Simulation summary

DFT-HSE06 run on tetragonal Cu₂HgO₄ (space group I4₁/a), point defect Hᵢ finished: (+1/0) donor level above the valence band = 1.23 eV, donor ionization energy (+1/0) = 0.38 eV